First-principles data

formula, space group, system, theory, remark, result
GaN, -, "(F_i–S_N) defect complex, charge 0, Cs symmetry, local vibrational mode: the 2nd highest of 7, mostly of atoms other than the defect's F", HSE06 at r2SCAN's lattice, may lie within the host's longitudinal optical band, harmonic wavenumber 780 cm-1
"bare, unpassivated (101) surface of the anatase polymorph of TiO2", -, "surface Ti atom (bonded to 5 O, and to O of the adsorbate; 0.8 Å below the adsorbate-free surface's top heavy atom) beside intact adsorbed CoCp(CO)2, coverage 0.86 per nm²", r2SCAN ΔSCF on r2SCAN+rVV10 geometries, "its lab check passed, but had no case like this; its calibration, in a metal, may not carry over; less sure, as electrons probably drifted into a level that the hole pulls down; less sure for a transition metal in a compound", "core-level Ti 2p3/2 binding energy (from the vacuum level of the adsorbate-free surface, calibrated to one measured line) 463.18 eV"
α-AlF3(01-12) at its sixfold site, -, "ligand transfer F* + Al(C2H5)3 → C2H5* + AlF(C2H5)2, which hands C2H5 to a top Al atom (originally bonded to 6 F), 1.92 nm² cell", r2SCAN+rVV10, not checked against measurements; the product has a lower form, reaction energy (from the separated reactants to the separated products) 0.90 eV; desorption energy of the gaseous product 2.42 eV
"transition state 2 of the aqueous-phase Y(OH)F(H2O)-OY(OH)2(H2O) + HCl reaction (Y–O scission, cluster model of Y2O3)", -, "3 further explicit waters, etchant at 1 mol/L, its parts already together, a path on which the metal first binds the new group; at this point: Y-O breaks", ωB97M-V/SMD//B3LYP-D4, -, Y-O Wiberg bond order (bond to the leaving group) 0.10
ordered Ga0.75Al0.25P, P-43m, "Fe_Al, an ordered alloy, with the pure elements as reservoirs", HSE06, a hybrid suits this metal reservoir poorly; not checked against measurements, formation energy with Fermi level in mid gap 1.40 eV; most stable charge with Fermi level in mid gap -1 e; formation energy with Fermi level at valence band top (charge 0) 1.75 eV; formation energy with Fermi level at valence band top (charge -1) 2.54 eV
amorphous Ga-Zn-O with Ga:Zn = 1:1, -, "H atom (neighbours Zn at 1.62 Å (which has 3 O), Zn at 1.70 Å (3 O); nearest O at 2.59 and 2.84 Å) at an O vacancy holding one H (charge 0; as H on metal; the missing O was bonded to 1 Ga and 2 Zn; nearest metals Zn at 1.6 Å, Ga at 1.9 Å, Zn at 1.9 Å, Ga at 3.3 Å and Ga at 3.4 Å)", LAK on r2SCAN geometries, a learned potential made the glass; this form is never the stable one in HSE06, net s spin on the atom (in its PAW sphere) 0.041 electrons
amorphous Ga-Zn-O with Ga:Zn = 2:1, -, "Ga atom (bonded to 4 O at 1.83 to 1.92 Å), defect-free, quenched sample 5", r2SCAN, such values missed their lab check; a learned potential made the glass, quadrupole coupling C_Q of ⁷¹Ga -24.3 MHz; field-gradient asymmetry η 0.86
V2N, P-31m, "V_N–F complex, the lowest of the inequivalent N sites", r2SCAN+rVV10 on rescaled r2SCAN geometries, not checked against measurements, log10 of the vacancies per host atom needed to trap half of the F (100 °C) -14.4; log10 of the vacancies per host atom needed to trap half of the F (400 °C) -8.3; log10 of the vacancies per host atom needed to trap half of the F (800 °C) -5.5
BPSG with an atomic ratio B:P:Si = 3:2:14 (modeled as Si28B6P4O75), -, "reaction Si-O + CH3OH → Si-OCH3 + H-O of one molecule with one Si-O bond, at one 1.63 Å bond picked for a low transition state, with the attacked Si bonded to 4 O, and the leaving O to 1 P and 1 Si at an angle of 151° to the bond, before the molecule comes", r2SCAN+rVV10, the glass is a bond-switching model, Bader charge of the attacked Si 3.27 e; Bader charge of the leaving O -1.60 e
pristine W(110), -, "C atom (bonded to 3 H and C; C-C 1.53 Å; one of 2 alike) of intact adsorbed AlEt3, coverage 0.88 per nm²", RPBE ΔSCF on r2SCAN+rVV10 geometries, "not checked against measurements; at best metastable, as a reacted form is lower", "core-level C 1s binding-energy shift (relative to C bonded to 3 H and C in gaseous AlEt3, after adding the adsorbate-free surface's work function) -0.94 eV"
"hydroxylated monoclinic HfO2(-111), with 2.3 terminal OH and 2.3 bridging OH per nm²", -, "reaction Ru(dmbd)(CO)3 → Ru(dmbd)(CO)2* + CO (neutral ligand's displacement; dmbd = 2,3-dimethylbutadiene), 1.31 nm² cell", rev-vdW-DF2//r2SCAN+rVV10, not checked against measurements, "adsorption energy before reaction (negative if bound) -0.78 eV; reaction energy (from the separated reactants to the separated products) 0.49 eV; reaction energy (from the separated reactants to the separated products, at the best site found) 0.43 eV; reaction energy (from the separated reactants to the adsorbed products, before desorption) 0.29 eV; desorption energy of the gaseous product 0.20 eV"
amorphous In-Ga oxide (In:Ga = 2:1), -, "O atom (bonded to 4 In; 2.56 Å from the defect) at an O vacancy holding one H (charge +1; as H on metal; the missing O was bonded to 4 In; nearest metals In at 2.2 Å, In at 2.2 Å, In at 2.5 Å, In at 2.6 Å and Ga at 3.6 Å)", LAK on r2SCAN geometries, such values missed their lab check; a learned potential made the glass, quadrupole coupling C_Q of ¹⁷O 3.37 MHz
product complex formed when Ti(N(CH3)2)4 is protonolyzed by HI in the gas phase to Ti(N(CH3)2)3I and HN(CH3)2, -, singlet, PW6B95-D3(BJ)//ωB97X-D3(BJ), not checked against measurements, enthalpy at 298 K relative to the separated reactants -140.4 kJ/mol
"initially bare RuAl(110), after adsorbing 8.0 O per nm²", -, "reaction 1/2 O2(g) → O(surface), 1.00 nm² cell", RPBE//r2SCAN+rVV10, "r2SCAN+rVV10 missed its lab check; a rebuilt layer, which a real surface needn't reach; r2SCAN+rVV10's magnetism here may be an artefact", mean reaction energy (from 4.0 per nm² up to this coverage) -3.09 eV
O3* dissociation to O2* + O* on CH2CHCH2/Ir(211) with 1.8 CH2CHCH2 species/nm², -, 1.09 nm² cell, harmonic transition-state theory on rev-vdW-DF2, "this method missed its lab check on clean surfaces' barriers; a stray imaginary mode, so a lower structure may lie near; an adsorbed state may be short-lived; it may split as it lands; no saddle, as the path falls straight to the products", log10 of the forward rate constant in s⁻¹ (200 °C) 12.2; log10 of the forward rate constant in s⁻¹ (300 °C) 12.2; log10 of the forward rate constant in s⁻¹ (400 °C) 12.2
N_2O≡P in place of N_2O≡Si• near the interface of Si2N2O on Si(001), -, 3.5 Å into the amorphous Si2N2O from interface 1, r2SCAN, one site in one model; not checked against measurements, passivation reaction energy (negative if exothermic) exchanging atoms with black P and Si (Fermi level at mid-gap of Si) 0.29 eV